Simulation summary

HSE run on Sc4InAlN6 [Pm], neutral Sc vacancy (site 1 of 4), 24-atom cell finished: computed widest gap near the Fermi level = 2.350 eV, computed gap between filled and empty levels = 0.000 eV
r²SCAN+SOC run on Ti3Pd4 [I4/mmm] finished: density of states within about 0.2 eV of the Fermi level = 0.910 states/eV per atom
HSE run on Ta3Mo5 [R3m, no. 160], neutral Ta antisite on the Mo site (site 1 of 5), 32-atom supercell, Ta-rich conditions (remark: doubtful: it includes the strain energy of another functional's geometry) finished: formation energy = -0.60 eV
r²SCAN+D3(BJ) run on V3Cu(010) surface [Cmmm, no. 65], 5.8 Å slab finished: surface energy = 3.04 J/m2
GGA-PBEsol run on GeSiO4(001) surface [P2_1/c, no. 14], 4.7 Å slab finished: ionization energy = 8.34 eV
GGA-PBEsol run on Mg5Zr4(101) surface [I4/mmm, no. 139], 7.6 Å slab finished: surface energy = 1.43 J/m2
PBEsol+SOC run on IrCo2(001) surface [C2/m, no. 12], 5.8 Å slab finished: density of states within about 0.2 eV of the Fermi level = 1.240 states/eV per atom, largest spin moment on one atom = 1.788 μB, largest orbital moment on one atom, in size = 0.112 μB
GGA-PBEsol run on CaPb4S5 [Immm], neutral S vacancy (site 1 of 3), 30-atom cell, from the pure elements finished: formation energy = 2.70 eV
HISS run on TlSe-type InGaTe2(100) surface, 16.5 Å slab finished: electron affinity = 4.92 eV
TM run on Ba3Sc2TaO9 [P-3m1, no. 164], neutral Sc antisite on the Ba site (site 1 of 2), 30-site supercell, all Δμ = 0 relative to the elemental phases (remark: doubtful: it includes the strain energy of another functional's geometry) finished: formation energy = -1.30 eV
r²SCAN run on PdSn2 [Fm-3m, no. 225], neutral Pd antisite on the Sn site, 24-atom supercell, Sn-rich conditions finished: formation energy = 1.10 eV
PET-MAD-S 1.6 (machine-learned potential) run on TiSn2PtSe8 [P2/m], neutral Se-on-Sn antisite (site 2 of 2), 24-atom cell, from the pure elements (remark: doubtful: it includes the strain energy of another functional's geometry) finished: formation energy = 1.90 eV
r²SCAN run on spinel Mg2SiO4, Rh-on-Mg substitution, 1 out of 8 finished: net spin moment of the cell = 1 μB, largest spin moment on one atom = 0.739 μB
r²SCAN run on Ta5WC6 [C2/m, no. 12], neutral vacant Ta site (site 3 of 3), 36-atom simulation cell finished: mean outward shift of the defect site's first shell of neighbours = 0.018 Å, largest shift of a host atom = 0.131 Å
r²SCAN+D3(BJ) run on TiGeO4 [C2/m], (100) surface, 4.7 Å film finished: electron affinity = 4.07 eV
SOGGA run on Hf3TiAs4(11-20) surface [P3m1, no. 156], 7.4 Å slab finished: work function = 4.16 eV
HSE run on Mg2CdS2Se [Cmc2_1, no. 36] finished: computed band gap = 3.38 eV
r²SCAN run on Sr2Pt4NiSi3 [P-4m2, no. 115], neutral vacant Si site (5-fold site), 30-site supercell, all Δμ = 0 relative to the elemental phases finished: formation energy = 1.77 eV
r²SCAN+SOC run on Zr6GeSb2(10-10) surface [P-62m, no. 189], 13.0 Å slab finished: density of states within about 0.2 eV of the Fermi level = 0.800 states/eV per atom
MACE-MPA-0 (machine-learned potential) run on Cu2MnGeSe4 [I-42m], Ag substituting for Cu, 1 in 8 finished: substitution energy = 0.28 eV
PBEsol+D3(BJ) run on Bi3AsSe3O4 [Amm2, no. 38] (remark: doubtful) finished: hole mass (harmonic mean over directions) = 0.436 m_e
r²SCAN run on W2Cr2CN3 [P-6m2, no. 187] finished: density of states within about 0.4 eV of the Fermi level = 0.558 states/eV per atom
r²SCAN+D3(BJ) run on Nb2MoRu9 [P4/mmm, no. 123], neutral vacant Mo site, 48-atom simulation cell finished: density of states within about 0.4 eV of the Fermi level = 1.052 states/eV per atom
HSE run on Y2MnIr4Si3 [P-4m2, no. 115], Zr-on-Y substitution, 1 out of 8 (remark: not the ground state; doubtful: the cells may differ in a second way, such as a distortion that only some of them made, so their differences needn't come from the stated change) finished: substitution energy = 0.41 eV